First-principles data

- N2H4 on an otherwise clean Cu(100) surface, undissociated, 0.99 molecules/nm²: RPBE (remark: the same calculation in r2SCAN+rVV10 missed its lab check) adsorption energy (negative if bound) -0.33 eV